Computed values

HSE gives Hf2MnRh [P4/mmm] a density of states N(E) averaged over approximately EF ± 0.4 eV of 0.206 states/eV per atom. BLYP gives the (101) surface of CsCo2S2 [I4/mmm] (7.1 Å film) a density of states N(E) averaged over approximately EF ± 0.2 eV of 1.072 states/eV per atom, a spin polarization ratio near the Fermi energy of -18.16 % and a highest spin moment of any atom of 1.727 μ_B. GGA-PBEsol gives a neutral Zr-on-Ti antisite (Zr(Ti)) in ordered Zr0.6Ti0.4N [I4/mmm] (50-atom supercell) a density of states N(E) averaged over approximately EF ± 0.4 eV of 0.389 states/eV per atom. HSE gives Bi substituting for Pt (site 1 of 2) in D024 TiPt3 [P63/mmc] (1 in 24) a ΔE_sub of 3.23 eV. TM predicts that BaHgAsF(100) [P4/nmm] (6.7 Å thick) has an ionization potential of 3.43 eV. vdW-DF2 gives the (010) surface of HgZnSSe [Pm] (10.1 Å film) an electron affinity χ of 4.93 eV. DFT-LDA gives Ba2PtAl(11-20) [R3m] (4.4 Å thick) (remark: doubtful: it includes the strain energy of another functional's geometry) a surface energy σ of 0.52 J m-2. r²SCAN+SOC predicts that the (010) surface of Cd3Se2Te [Imm2] (13.2 Å film) has a computed smallest direct gap of 1.290 eV.